Calculated properties

EuRu4Ni5Si4 in I4/mcm was studied in PBE+U, where its magnetic moment equals 0.49 μ_B/atom.